NH3 on Mo(110) in the presence of preadsorbed acac (2.3 ligands/nm²) (1.75 nm² cell, acac: acetylacetonate) was studied in rev-vdW-DF2 (remark: the layer has a lower arrangement that the search missed), where its minimum adsorbate–surface N–Mo distance equals 2.29 Å and its r_max(N–H), adsorbate-internal bonds equals 1.03 Å.